{"compound": "rhombohedral Li₂TaNbO₆", "space_group": "R3, no. 146", "method": "LDA", "remark": "doubtful: it includes the strain energy of another functional's geometry", "ΔE_mix vs. R3c LiTaO₃ and R3c LiNbO₃ [meV per atom]": 1.108}